Computed values

1. monoclinic HfO2 [P21/c], Pd on Hf's site, net spin 2 μB at charge +2 and 1 μB at charge +1: HISS (remark: the host also self-traps holes; such values missed their lab check) optical ionization energy (vertical) for hole detrapping from charge +2 1.85 eV